DFT results

When the reaction Ni(CH2CHCH2)(Cp)* + O* → Ni(CH2CHCH)(Cp)* + OH* on Ni(111) is calculated with harmonic transition-state theory on RPBE//rev-vdW-DF2, the log10(kf/s⁻¹) at 200 °C, per site at unit coverages is 3.9, the log10(kf/s⁻¹) at 300 °C, per site at unit coverages is 5.4, the log10(kf/s⁻¹) at 400 °C, per site at unit coverages is 6.5 and the lg(k_rev/s⁻¹) at 300 °C, site-normalised, unit coverages is -3.1.

We ran harmonic transition-state theory on RPBE//rev-vdW-DF2 on RhH(PF₃)₃* → RhH(PF₃)₂* + PF₃* on Al/Rh-terminated RhAl(110) and found that its log₁₀ of the forward rate constant kf (s⁻¹) at 200 °C is 6.0, its log₁₀ of the forward rate constant kf (s⁻¹) at 300 °C is 7.3, its log₁₀ of the forward rate constant kf (s⁻¹) at 400 °C is 8.2 and its lg(k_rev/s⁻¹) at 300 °C, site-normalised, unit coverages is -0.5.

We ran harmonic transition-state theory on rev-vdW-DF2 on the surface reaction HCOOH_ads → HCO_ads + OH_ads over Mo(321) (remark: this method missed its lab check on barriers) and found that its log₁₀ of the forward rate constant kf (s⁻¹) at 200 °C is 10.8, its log₁₀ of the forward rate constant kf (s⁻¹) at 300 °C is 11.1, its log₁₀ of the forward rate constant kf (s⁻¹) at 400 °C is 11.4, its lg(k_rev/s⁻¹) at 300 °C, site-normalised, unit coverages is -5.6 and its log10 of the reaction probability per gas-surface collision at 300 °C is 0.0.

When the surface reaction cyclo[CH(SiI)CHCHCHCH](ads) → cyclo[CH(Si)CHCHCHCH](ads) + I(ads) on CoSi(100) with mixed Co/Si termination is calculated with harmonic transition-state theory on RPBE//rev-vdW-DF2, the log₁₀ of the forward rate constant kf (s⁻¹) at 200 °C is 8.0, the log₁₀ of the forward rate constant kf (s⁻¹) at 300 °C is 9.0, the log₁₀ of the forward rate constant kf (s⁻¹) at 400 °C is 9.7 and the lg(k_rev/s⁻¹) at 300 °C, site-normalised, unit coverages is 10.6.